Calculated properties

We ran DFT (r2SCAN) on ScZrAs2 (P4/mmm, no. 123) and found that its ΔHf is -1.45 eV atom⁻¹.